Q: What does r2SCAN meta-GGA give for Ni substituting for Co (6-fold site) in Hf4Co7Ge6 in Im-3m (14.3% Ni)?
A: The unit-cell parameter a is 7.802 Å, the ⟨d⟩ from the doped site to its 6 NNs is 2.509 Å and the atomic volume change ΔΩ/Ω0 is 0.877 %.

Task: estimate the HSE06 hybrid DFT result for neutral antisite antimony on the arsenic sublattice (site 2 of 6) in Ga3AlAs3Sb in R3m (48-atom cell, μi = μi(pure element)) (remark: doubtful: it includes the strain energy of another functional's geometry).
Answer: energy of formation 0.54 eV

Task: estimate the GGA-PBEsol result for a neutral strontium interstitial in SrCuTeO6 in P312 (supercell of 27 atoms).
Answer: D(E) averaged from about 0.4 eV below to about 0.4 eV above EF 0.238 states/eV per atom, spin polarization P close to the Fermi level 40.86 %, total spin magnetic moment of the cell 4.999 μB and largest local spin magnetic moment μ_spin 0.877 μB

Task: estimate the PET-OMAD-S (machine-learned potential) result for a neutral vacancy on the niobium sublattice in TiNbAlC in P-3m1 (32-atom cell, μi = μi(pure element)).
Answer: energy of formation 4.06 eV